{"formula": "AgTi₂", "sg": "I4/mmm", "case": "+1.5% uniaxial strain along [110]", "xc": "LDA", "unit-cell edge length a [Å]": 2.869, "lattice parameter c [Å]": 11.71, "mass density [g/cc]": 7.015, "mean nearest-neighbour distance [Å]": 2.764, "distance from titanium to the closest atom in its first coordination shell [Å]": 2.726, "longest Ti–neighbour distance in the first coordination sphere [Å]": 2.869, "expt.": "unstrained AgTi2 (MoSi2 type (C11b), I4/mmm): a = 2.95 Å"}